{"compound": "PdNiCuIn₂", "space_group": "P3m1", "system": "neutral vacant Ni site (VNi), 30-atom host supercell", "method": "HSE06", "density of states N(E) averaged over approximately EF ± 0.4 eV [states/eV per atom]": 0.373}
{"compound": "Cd₅S₂Se₂Te(010) surface", "space_group": "Cm", "system": "thickness t = 6.4 Å", "method": "HSE06", "ionization potential [eV]": 6.17}
{"compound": "C14 MgIr₂", "system": "neutral vacant Ir site (VIr) (12-fold site), 36-atom host supercell", "method": "HSE06", "density of states N(E) averaged over approximately EF ± 0.4 eV [states/eV per atom]": 0.499}
{"compound": "Au5Ag6Zn", "space_group": "Immm", "system": "(001) surface, 6.0 Å film", "method": "r²SCAN", "work function Φ [eV]": 4.59}